## TiPt3SSe7 in #6
MS2 results
electronic density of states near the Fermi level (within about 0.4 eV): 0.206 states/eV per atom

## fcc aluminium, neutral H in an interstitial position, 27-atom supercell
PBE+D3(BJ) results
remark: doubtful
electronic density of states near the Fermi level (within about 0.4 eV): 0.413 states/eV per atom

## ordered Zr0.2Ti0.8N in #166
r2SCAN+D3(BJ)-ATM results
electronic density of states near the Fermi level (within about 0.4 eV): 0.386 states/eV per atom

## YTi3O6 in #146
PBEsol results
remark: doubtful: the smearing may have much effect on the result
electronic density of states near the Fermi level (within about 0.4 eV): 0.668 states/eV per atom
largest local spin magnetic moment μ_spin: 0.000 Bohr magnetons

## WMoN2 in P3m1
r²SCAN results
electronic density of states near the Fermi level (within about 0.4 eV): 0.376 states/eV per atom

## NbWSe4 in P-6m2, Ga substituting for W, 1 in 4
PBE+D3(BJ) results
electronic density of states near the Fermi level (within about 0.4 eV): 0.638 states/eV per atom

## PtFe in #12
PBEsol results
electronic density of states near the Fermi level (within about 0.4 eV): 0.912 states/eV per atom
spin polarisation in the vicinity of the Fermi level: -58.36 %
largest local spin magnetic moment μ_spin: 2.895 Bohr magnetons
expt.: PtFe (chemically ordered): ordered moment 2.8 μB (for Fe, neutron diffraction)

## Zr5CN4 in #166
PBEsol results
electronic density of states near the Fermi level (within about 0.4 eV): 0.292 states/eV per atom

## TaNbSn4Se12, two-dimensional (2D) nanosheet
revPBE results
electronic density of states near the Fermi level (within about 0.4 eV): 0.273 states/eV per atom

## La2NiSi3 in #187
LDA results
electronic density of states near the Fermi level (within about 0.4 eV): 0.706 states/eV per atom

## Au4SnBi in #146
PBE results
electronic density of states near the Fermi level (within about 0.4 eV): 0.337 states/eV per atom

## PtPdSi2 in #31, Co-on-Pd substitution, doped with 25% cobalt
SCAN results
electronic density of states near the Fermi level (within about 0.4 eV): 0.248 states/eV per atom

## Ga4Al2N5P in #156
LDA results
electronic density of states near the Fermi level (within about 0.4 eV): 0.060 states/eV per atom

## Au2InGa2 in #194, neutral antisite Au on the In sublattice, 30-atom supercell
PBE results
electronic density of states near the Fermi level (within about 0.4 eV): 0.378 states/eV per atom

## Cs2KAgF6 in Fm-3m
PBEsol results
remark: doubtful: the average over energy may be far from the value at the Fermi level itself, and can even change the other way
electronic density of states near the Fermi level (within about 0.4 eV): 0.551 states/eV per atom

## LaOs4As12 in #204, Zn-on-As substitution, 1-in-24 replacement
r²SCAN results
electronic density of states near the Fermi level (within about 0.4 eV): 0.255 states/eV per atom

## Hf3TiC2N2 in #99, neutral antisite C on the N sublattice (next to 5 Hf and 1 Ti), 32-atom supercell
r2SCAN+SOC results
electronic density of states near the Fermi level (within about 0.4 eV): 0.223 states/eV per atom

## Li4Ag2ZnGe in #160, Ga-on-Ge substitution, 1-in-4 replacement
PBEsol results
electronic density of states near the Fermi level (within about 0.4 eV): 0.267 states/eV per atom

## TaMo3S8 in #25, neutral S-site vacancy (site 1 of 4), 24-atom supercell
r2SCAN+D3(BJ) results
electronic density of states near the Fermi level (within about 0.4 eV): 0.288 states/eV per atom

## VTa2NbC4 in #25, neutral antisite Nb on the C sublattice (site 4 of 4), 32-atom supercell
r²SCAN results
electronic density of states near the Fermi level (within about 0.4 eV): 0.378 states/eV per atom

## ZrNb2CN2 in #139, neutral Nb-site vacancy, 30-atom supercell
PBEsol results
electronic density of states near the Fermi level (within about 0.4 eV): 0.338 states/eV per atom

## Sn4Si4C5Ge3 in #6
PBEsol results
electronic density of states near the Fermi level (within about 0.4 eV): 0.160 states/eV per atom

## ordered Zr0.5Ti0.5N in #166, neutral Zr-site vacancy, 32-atom supercell
optB88-vdW results
electronic density of states near the Fermi level (within about 0.4 eV): 0.334 states/eV per atom

## CoPtNi in #156, neutral antisite Ni on the Co sublattice, 27-atom supercell
PBE results
electronic density of states near the Fermi level (within about 0.4 eV): 1.222 states/eV per atom
spin polarisation in the vicinity of the Fermi level: -66.49 %
total spin magnetic moment of the cell: 23.86 Bohr magnetons
largest local spin magnetic moment μ_spin: 1.904 Bohr magnetons

## CoNi2Al3 in #164, Au-on-Ni substitution, doped with 25% gold
PBEsol results
electronic density of states near the Fermi level (within about 0.4 eV): 0.548 states/eV per atom

## CoNi2Fe in #123
PBEsol results
electronic density of states near the Fermi level (within about 0.4 eV): 0.803 states/eV per atom
spin polarisation in the vicinity of the Fermi level: -53.90 %
largest local spin magnetic moment μ_spin: 2.721 Bohr magnetons
enthalpy of mixing ΔH_mix from the Pm-3m end members Ni3Fe and Co3Fe: -8.354 meV atom⁻¹

## LiGa in #227, neutral Ga-site vacancy, 32-atom supercell
LDA results
electronic density of states near the Fermi level (within about 0.4 eV): 0.162 states/eV per atom

## Hf2Ti6CN7 in #139, Pb-on-Ti substitution (next to 1 C and 5 N), 1-in-12 replacement
r²SCAN results
electronic density of states near the Fermi level (within about 0.4 eV): 0.383 states/eV per atom

## Ti3W3Al2C4 in #164
PBEsol results
electronic density of states near the Fermi level (within about 0.4 eV): 0.355 states/eV per atom

## metallic silver in #225, substitutional Pd, doped with 6.25% palladium
optB88-vdW results
electronic density of states near the Fermi level (within about 0.4 eV): 0.278 states/eV per atom

## PtSSe, As-on-S substitution in a sheet, doped with 8.33% arsenic
PBEsol results
electronic density of states near the Fermi level (within about 0.4 eV): 0.299 states/eV per atom

## Ru in Fm-3m, neutral N interstitial, 27-atom cell
PBEsol results
electronic density of states near the Fermi level (within about 0.4 eV): 0.956 states/eV per atom